DFT results

With r2SCAN meta-GGA, we obtain for NbZn15 (P-6m2, hexagonal) an abs. cross section per particle volume (small sphere in water, 400–700 nm) of 8.2 μm²/μm³ and an abs. cross section per particle volume (small sphere in water, 700–1350 nm) of 3.0 μm²/μm³.

Calculations on Ba2Pd5Sn4 (Fmmm, orthorhombic) with r2SCAN meta-GGA yield a minimum palladium–tin bond distance d_min of 2.66 Å and a minimum barium–tin bond distance d_min of 3.62 Å.

With r2SCAN meta-GGA, we obtain for Cr2Co3Ni3 (Pmmm, orthorhombic) a Vzz(Cr) of -0.27 ×10²¹ V/m², a (Vxx − Vyy)/Vzz at the Cr site of 0.31, an absolute value of the nuclear quadrupole coupling constant of chromium of 0.971 MHz and a highest NQR transition frequency for Cr of 0.494 MHz.

Calculations on BaMgZn2Al (I-4m2, tetragonal) with r2SCAN meta-GGA yield a Vzz(Ba) of 2.96 ×10²¹ V/m², a (Vxx − Vyy)/Vzz at the Ba site of 0.00, an absolute value of the nuclear quadrupole coupling constant of barium of 16.9 MHz, a highest NQR transition frequency for Ba of 8.45 MHz, a Vzz(Mg) of 0.52 ×10²¹ V/m² and a (Vxx − Vyy)/Vzz at the Mg site of 0.00.